## HfPdCuIn (#44)
vdW-DF2 results
electronic DOS in a window of about ±0.4 eV centered on the Fermi energy: 0.460 states/eV per atom

## ZrAu2CuZn2 (C2/m)
AM05 results
electronic DOS in a window of about ±0.4 eV centered on the Fermi energy: 0.509 states/eV per atom

## TaNb₂Al₉ (#69)
DFT (r2SCAN) results
electronic DOS in a window of about ±0.4 eV centered on the Fermi energy: 0.151 states/eV per atom

## CoNiTe₂O₂ (#99)
DFT (r2SCAN) results
electronic DOS in a window of about ±0.4 eV centered on the Fermi energy: 0.493 states/eV per atom
spin polarization near EF: 15.57 %
highest spin magnetic moment among all atomic sites: 0.969 Bohr magnetons

## cobalt disilicide (#140), using the CoGe₂ cell parameters
SG4 results
electronic DOS in a window of about ±0.4 eV centered on the Fermi energy: 0.430 states/eV per atom
Γ-point frequency of the computational cell's topmost phonon branch: 335.4 cm^-1

## ordered Hf₀.₅Ti₀.₅Ni₂ (#216)
WC results
electronic DOS in a window of about ±0.4 eV centered on the Fermi energy: 1.150 states/eV per atom

## Ti₅NbN₆ (#164)
r²SCAN+SOC results
electronic DOS in a window of about ±0.4 eV centered on the Fermi energy: 0.425 states/eV per atom

## Ta₂AlC (#8)
DFT (PBEsol) results
electronic DOS in a window of about ±0.4 eV centered on the Fermi energy: 0.305 states/eV per atom
Γ-point frequency of the computational cell's topmost phonon branch: 701.6 cm^-1